Computed values

crystal, symmetry, system, theory, result
trigonal Ag₄Cu₃Al, "P3m1, trigonal", "cadmium at the aluminum position, 1-in-4 replacement", vdW-DF3-opt2, D(E) averaged from about 0.4 eV below to about 0.4 eV above E_F 0.290 states/eV per atom
rhombohedral La₈SnBi₄Te₃, "R3̄m, rhombohedral", -, DFT-LDA, D(E) averaged from about 0.4 eV below to about 0.4 eV above E_F 0.327 states/eV per atom
tetragonal Nb₅W₄, "I4/mmm, tetragonal", "zirconium at the niobium position (8-fold site), 1-in-15 replacement", GGA-PBEsol, D(E) averaged from about 0.4 eV below to about 0.4 eV above E_F 0.813 states/eV per atom
orthorhombic Y₃GeC, "Cmcm, orthorhombic", "neutral germanium-on-carbon antisite, simulation box of 30 atoms", r²SCAN, D(E) averaged from about 0.4 eV below to about 0.4 eV above E_F 0.674 states/eV per atom
rhombohedral Hf₂GaAl₃, "R3̄m, rhombohedral", "manganese at the hafnium position, 1-in-8 replacement", r²SCAN, D(E) averaged from about 0.4 eV below to about 0.4 eV above E_F 0.330 states/eV per atom; electron spin polarization in an energy window around E_F 4.26 %; total spin moment per cell 2.927 μ_B; largest single-site spin moment (m_max) 3.865 μ_B
tetragonal Hf₂NbPd₉, "P4/mmm, tetragonal", "titanium at the hafnium position, 1-in-4 replacement", OFR2, D(E) averaged from about 0.4 eV below to about 0.4 eV above E_F 0.667 states/eV per atom; electron spin polarization in an energy window around E_F 31.95 %; total spin moment per cell 2.151 μ_B; largest single-site spin moment (m_max) 0.678 μ_B
tetragonal SrZn₄Si₃, "P4/mmm, tetragonal", -, r2SCAN+SOC, D(E) averaged from about 0.4 eV below to about 0.4 eV above E_F 0.201 states/eV per atom
VMnGa, I4mm, -, DFT-LDA, D(E) averaged from about 0.4 eV below to about 0.4 eV above E_F 0.849 states/eV per atom